{"compound": "monoclinic In6Te2Se3S", "space_group": "No. 8", "method": "PBE+D3(BJ)", "E_form [eV per atom]": -0.42}
{"compound": "cubic K4MgNi3F12", "space_group": "No. 229", "method": "PET-OMat-S+D3(BJ) (machine-learned potential)", "remark": "not the ground state", "average volume per atom [Å3/atom]": 13.1}
{"compound": "LuScNi2Sb2", "space_group": "R3m", "system": "(11-20) surface, 4.3 Å film", "method": "DFT (PBEsol)", "electron affinity (EA) [eV]": 3.42}
{"compound": "monoclinic HfVS4", "space_group": "No. 10", "system": "2D sheet, 1 layer", "method": "DFT (LDA)", "DOS near EF (about ±0.2 eV) [states/eV per atom]": 0.591, "spin polarization near EF [%]": 54.06, "largest atomic spin magnetic moment [μ_B]": 0.718}